First-principles data

Cu2CeGe2 (I4/mmm), (100)-oriented surface, 6.2-Å-thick slab by PBEsol → average DOS within approximately ±0.2 eV of the Fermi level 1.941 states/eV per atom, spin polarization around the Fermi energy 67.37 %, max. atomic spin moment ms 0.860 μ_B